crystal & space group & case & functional & remark & result \\
\hline
rhombohedral GdKTe$_2$ & R-3m, No. 166 & under uniaxial strain of +1% in the [1-100] direction & DFT-r2SCAN & - & largest single-site spin moment (m$_{max}$) 6.783 Bohr magnetons \\
trigonal CoO$_6$RuSr & P-31m, No. 162 & - & DFT-HSE06 & - & largest single-site spin moment (m$_{max}$) 1.386 Bohr magnetons \\
trigonal FeIKO$_6$ & P312, No. 149 & under an applied pressure of 5 GPa & B1WC & - & largest single-site spin moment (m$_{max}$) 1.816 Bohr magnetons \\
double perovskite Ca$_2$CoO$_6$W & - & ferromagnetic configuration & DFT-PBEsol & - & largest single-site spin moment (m$_{max}$) 2.544 Bohr magnetons \\
VMoCl6 & R-3 & - & DFT-HSE06 & - & largest single-site spin moment (m$_{max}$) 2.516 Bohr magnetons \\
LiLa2FeO6 & R-3 & +1.5% uniaxial strain along [0001], other dimensions held & DFT-r2SCAN & not the ground state & largest single-site spin moment (m$_{max}$) 2.475 Bohr magnetons; strain energy per atom 2.049 meV/atom; uniaxial stress σ (positive in tension) 3.835 GPa \\
cubic CrNbO$_6$Sr$_2$ & Fm-3m, No. 225 & ferromagnetic configuration & r2SCAN+SOC & - & largest single-site spin moment (m$_{max}$) 2.742 Bohr magnetons; maximum on-site orbital magnetic moment (absolute value) 0.026 Bohr magnetons \\
Mg2MoO4 & C2/c & - & DFT-r2SCAN & - & largest single-site spin moment (m$_{max}$) 1.627 Bohr magnetons \\